| Crystal | Space group | Method | Result |
|---|---|---|---|
| ThCoB4 | Cmmm, No. 65 | r2SCAN meta-GGA | total magnetic moment per atom 0.0 μB/atom |
| Ag2MgGeSe4 | I-42m, No. 121 | r2SCAN, averaged at 300 K | mean hole effective mass m_h* 0.921 m_0 |